formula & theory & remark & log10 of the forward rate constant in s⁻¹ (200 °C) & log10 of the forward rate constant in s⁻¹ (300 °C) & log10 of the forward rate constant in s⁻¹ (400 °C) & log10 of the backward rate constant in s⁻¹ (300 °C, per site at unit coverages) \\
\hline
reaction cyclo[C(CHCH$_{2}$)CCCHCH]* → cyclo[C(CHCH)CCCHCH]* + H* on Si-terminated NiSi$_{2}$(111) & harmonic transition-state theory on rev-vdW-DF2 & this method missed its lab check on barriers & 2.1 & 4.2 & 5.6 & 4.8 \\